Calculations on a Ga atom (bonded to 4 O; 2.72 Å from the defect) at an O vacancy (charge +2; the missing O was bonded to 2 Ga; nearest metals Ga at 2.7 Å, Ga at 2.7 Å, Ga at 2.9 Å, Ga at 2.9 Å and Ga at 3.4 Å) in amorphous ternary oxide containing indium and gallium in a mole ratio of 1 to 5 with r²SCAN (remark: such values missed their lab check; a learned potential made the glass; includes a lasting rearrangement of the glass) yield a C_Q(⁷¹Ga) of 27.1 MHz and an electric-field-gradient (EFG) asymmetry η of 0.27.

Calculations on a Ga atom (bonded to 5 O; 3.79 Å from the defect) at interstitial H (charge +1; as a hydroxyl; nearest metals Ga at 2.3 Å, Ga at 2.3 Å, Ga at 2.5 Å, Ga at 2.5 Å and Ga at 3.1 Å) in non-crystalline Ga<sub>2</sub>O<sub>3</sub> with HSE06 on r2SCAN geometries (remark: such values missed their lab check; a learned potential made the glass) yield a C_Q(⁷¹Ga) of 8.2 MHz.

Calculations on a Ga atom (bonded to 4 O at 1.80 to 1.90 Å) (the lower in coupling of 2 such) in amorphous Ga-Zn oxide (Ga:Zn = 1:1) (defect-free, quenched sample 4) with r2SCAN with semicore states (remark: such values missed their lab check; a learned potential made the glass) yield a C_Q(⁷¹Ga) of -13.1 MHz.

Calculations on a Ga atom (bonded to 4 O at 1.82 to 1.89 Å) in amorphous ternary oxide containing gallium and zinc in a mole ratio of 5 to 1 (defect-free, quenched sample 3) with LAK on r2SCAN geometries (remark: such values missed their lab check; a learned potential made the glass) yield a C_Q(⁷¹Ga) of -16.6 MHz.

Calculations on a Ga atom (bonded to 4 O; 3.49 Å from the defect) at an O vacancy (charge +2; the missing O was bonded to 1 In, 1 Ga and 1 Zn; nearest metals Ga at 2.2 Å, In at 2.5 Å, Zn at 2.6 Å, In at 3.1 Å and Ga at 3.5 Å) in amorphous In-Ga-Zn oxide (In:Ga:Zn = 3:2:1) with r²SCAN (remark: such values missed their lab check; a learned potential made the glass) yield a C_Q(⁷¹Ga) of -23.6 MHz and an electric-field-gradient (EFG) asymmetry η of 0.18.

With LAK on r2SCAN geometries, we obtain for a Ga atom (bonded to 4 O at 1.84 to 1.90 Å) in amorphous ternary oxide containing indium and gallium in a mole ratio of 1 to 2 (defect-free, quenched sample 6) (remark: such values missed their lab check; a learned potential made the glass) a C_Q(⁷¹Ga) of 12.8 MHz.

With r²SCAN, we obtain for a Ga atom (bonded to 4 O; to 5 O without the defect; 2.29 Å from the defect) at an O vacancy holding one H (charge +1; as H on metal; the missing O was bonded to 3 In and 1 Ga; nearest metals In at 2.2 Å, In at 2.2 Å, In at 2.2 Å, Ga at 2.3 Å and Ga at 4.0 Å) in amorphous In-Ga oxide (In:Ga = 2:1) (remark: such values missed their lab check; a learned potential made the glass) a C_Q(⁷¹Ga) of 20.5 MHz and an electric-field-gradient (EFG) asymmetry η of 0.21.

Calculations on a Ga atom (bonded to 4 O; 3.39 Å from the defect) at interstitial H (charge -1; as a hydroxyl; nearest metals Zn at 2.3 Å, Ga at 2.5 Å, Ga at 3.1 Å, Zn at 3.4 Å and Ga at 3.4 Å) in amorphous ternary oxide containing gallium and zinc in a mole ratio of 2 to 1 with LAK on r2SCAN geometries (remark: such values missed their lab check; a learned potential made the glass; metals trap two of the electrons) yield a C_Q(⁷¹Ga) of -16.5 MHz.

Calculations on a Ga atom (bonded to 4 O; 3.99 Å from the defect) at an O vacancy (charge 0; the missing O was bonded to 1 In, 1 Ga and 1 Zn; nearest metals Ga at 1.5 Å, In at 1.6 Å, Zn at 2.2 Å, Ga at 3.3 Å and Ga at 3.6 Å) in In-Ga-Zn oxide (amorphous, 1:4:1 metal atomic ratio) with LAK on r2SCAN geometries (remark: such values missed their lab check; a learned potential made the glass) yield a C_Q(⁷¹Ga) of -14.7 MHz.

Calculations on a Ga atom (bonded to 4 O; 3.35 Å from the defect) at interstitial H (charge -1; as H on metal; nearest metals Ga at 1.6 Å, In at 1.9 Å, Ga at 2.9 Å, In at 3.3 Å and Ga at 3.4 Å) in In-Ga-Zn oxide (amorphous, 2:3:1 metal atomic ratio) with r²SCAN (remark: such values missed their lab check; a learned potential made the glass; usually not the lowest form at this charge; includes a lasting rearrangement of the glass) yield a C_Q(⁷¹Ga) of 30.5 MHz and an electric-field-gradient (EFG) asymmetry η of 0.35.